PET-OMat-S (machine-learned potential) run on tetragonal Y₂IrCo (space group P4/mmm) (remark: without LO-TO splitting) finished: highest optical phonon frequency at Γ = 191 1/cm
PET-OMAD-S (machine-learned potential) run on cubic YIn₃N₄ (space group Pm3̄m), on the lattice of ScIn3N4 finished: aggregate compressional wave velocity VP = 6.789 km s⁻¹, polycrystalline transverse sound velocity = 3.814 km s⁻¹, θD^el = 547.8 K
DFT (PBEsol) run on tetragonal Sc₂Co₉Ga (space group P4/mmm) finished: polycrystalline transverse sound velocity = 2.489 km s⁻¹, θD^el = 366.4 K
r²SCAN+rVV10 run on tetragonal Ni₉ZnSb₂ (space group P4/mmm) finished: near-Fermi-level density of states (DOS, window half-width ≈ 0.4 eV) = 0.583 states/eV per atom, DOS spin polarization near EF = -18.81 %, largest single-site spin moment (m_max) = 0.530 μ_B